ordered Zr<sub>0.5</sub>Hf<sub>0.5</sub>O<sub>2</sub> (P2<sub>1</sub>/c, no. 14) was studied in MACE-MPA-0+D3(BJ) (machine-learned potential), where its wavenumber of the lowest-lying optical phonon at the Brillouin zone centre (negative if imaginary) equals 85.58 cm-1.

Experiment gives YCu3Te3 (trigonal, P-3) a band gap of 0.72 eV (thermal gap from conductivity). Within DFT-HSE06, YCu<sub>3</sub>Te<sub>3</sub> (yttrium copper telluride) (R-3, no. 148) is found to have a calculated E<sub>g</sub> (direct) of 1.781 eV.